Q: What does PET-MAD-S 1.6 (machine-learned potential) give for RbTlPb2Cl6 in R3, rhombohedral (at the lattice parameters of KTlPb2Cl6) (remark: without LO-TO splitting)?
A: The highest Γ-point phonon frequency is 253 cm^-1.

Task: estimate the rVV10 result for SnZr2S3Se3 in P3m1, trigonal (remark: without LO-TO splitting).
Answer: highest Γ-point phonon frequency 311 cm^-1

Q: What does HSE06 hybrid DFT give for SrTiF6 in R-3m, rhombohedral?
A: The calculated bandgap is 6.69 eV.

Task: estimate the BLYP result for AlB2-type NbB2 in P6/mmm, hexagonal (remark: without LO-TO splitting).
Answer: highest Γ-point phonon frequency 729 cm^-1

Task: estimate the HSE12s result for Ru2HfGe2 in I4/mmm, tetragonal.
Answer: atomic volume 16.2 A^3/atom

Q: What does HSE06 hybrid DFT give for Ti2C in P-3m1, trigonal?
A: The electronic density of states near the Fermi level (within about 0.2 eV) is 0.425 states/eV per atom and the mean Fermi velocity ⟨vF⟩ is 3.959 10⁵ m/s.

Q: What does r2SCAN meta-GGA give for Fr2AgGaF6 in Fm-3m, cubic?
A: The ΔHf is -2.65 eV/atom.

Q: What does SCAN+rVV10 give for In4GaAlP2As4 in P1, triclinic?
A: The ΔHf is -0.35 eV/atom.